According to B3LYP, barium holmium zinc oxide (BaHo₂ZnO₅) (Pnma) (remark: of the electrons alone, at long wavelengths) has a refractive index n of 1.99 and a birefringence δ of 0.0167.
According to PBE, cadmium telluride (CdTe) (remark: of the electrons alone, at long wavelengths) has a refractive index n of 3.01 and a birefringence δ of 0.000. Measurements on it find a refractive index of 2.69 (at 10000 nm, 298 K).
According to r2SCANh, 1T-ZrS₂ (remark: of the electrons alone, at long wavelengths) has a refractive index n of 2.62 and a birefringence δ of 0.829. In the lab, it shows a refractive index of 1.74 (at 589 nm, least principal value).
At the HSE06 level, NbGdBa₂O₆ double perovskite (I4/m) (geometry optimized at the r²SCAN+rVV10 level) (remark: on the structure from r²SCAN+rVV10, of the electrons alone, at long wavelengths) shows a refractive index n of 2.07 and a birefringence δ of 0.0169.
At the B3LYP level, alpha-SnSe (Pnma) (remark: of the electrons alone, at long wavelengths) shows a refractive index n of 2.86 and a birefringence δ of 0.382. Experimentally, SnSe (Pnma) has a refractive index of 3.595 (extrapolated to infinite wavelength).
According to PBEsol, orthorhombic CuGeO₃ (remark: of the electrons alone, at long wavelengths) has a refractive index n of 2.46 and a birefringence δ of 0.945.
At the RPBE level, Li2MoO4 (R-3) (remark: of the electrons alone, at long wavelengths) shows a refractive index n of 1.65 and a birefringence δ of 0.00816.
At the r2SCAN level, Ga₅Dy₃O₁₂ garnet (crystal structure from r2SCAN with D4 dispersion) (remark: of the electrons alone, at long wavelengths) shows a refractive index n of 1.96 and a birefringence δ of 0.000.